1. NaYS2 [R-3m]: GW (G0W0 from PBE) theoretical direct band gap 4.552 eV